rev-vdW-DF2 gives cyclo[C(CH2CH3)(O)CHCCCH] adsorbed on Ir(100) a shortest O–Ir bond length between adsorbate and surface of 2.18 Å, a shortest C–Ir bond length between adsorbate and surface of 2.06 Å, a longest C-C bond length in the adsorbate of 1.55 Å and a C-O bond length of the adsorbed species of 1.52 Å.